compound	symmetry	theory	vibrational free energy F_vib at T = 50 K [meV per atom]	vibrational free energy F_vib at T = 100 K [meV per atom]	vibrational free energy F_vib at T = 200 K [meV per atom]	vibrational free energy F_vib at T = 298 K [meV per atom]	vibrational free energy F_vib at T = 600 K [meV per atom]	vibrational free energy F_vib at T = 1000 K [meV per atom]
rhombohedral IrNiSr3O6	#167	r²SCAN+U	52	50	37	16	-87	-281